Ni5In2Si6O20 (P-1) by r2SCAN+U -> calculated smallest valence-to-conduction band separation at the same k-point 3.70 eV